Calculated properties

Within HSE06, a neutral missing Mg atom (site 1 of 3) in tetragonal FeVMg₆O₈ (P4/mmm, #123) (simulation box of 32 atoms) is found to have a net spin magnetic moment per cell of 12 Bohr magnetons and a maximum spin magnetic moment on a single atom of 3.632 Bohr magnetons. Within PBEsol, the orthorhombic GaCu₂Ca₂(100) surface (Immm, #71) (6.3 Å thin film) is found to have an E_vac − E_F of 3.02 eV. Within r2SCAN, a neutral missing Zn atom in tetragonal Zn₄SrSi₃ (P4/mmm, #123) (32 atoms per supercell, pure elements as reference) is found to have a defect formation enthalpy ΔH_f of 0.65 eV. Within vdW-DF-cx, Sr2Ni3 (P-3m1) is found to have an electronic density of states near the Fermi level (within about 0.2 eV) of 0.888 states/eV per atom. triclinic Cd₂SiGePAs₃ (P1, #1) was studied in PBEsol, where its isotropic aggregate V_P equals 4.666 km s⁻¹, its v_t (polycrystal) equals 2.525 km s⁻¹ and its Debye temperature from elastic constants equals 292.5 K. Within PBEsol, a neutral O vacancy (next to 3 In and 2 Sc) in ScIn2GaO6 (Cm) (30-atom cell, from the pure elements) is found to have a defect formation enthalpy ΔH_f of 4.42 eV. rhombohedral Cu₃Ni₂Co₂ (R-3m, #166) was studied in PBEsol, where its mean atomic volume equals 10.8 Å3/atom. Within PET-OMat-S (machine-learned potential), the hexagonal InAuSc(10-10) surface (P-62m, #189) (17.6 Å thin film) is found to have a surface energy per unit area of 1.13 J/m^2.